First-principles data

Formula, Symmetry, Functional, Incompressibility [GPa]
CdHg₄SeTe₄, Imm2, DFT (PBEsol), 43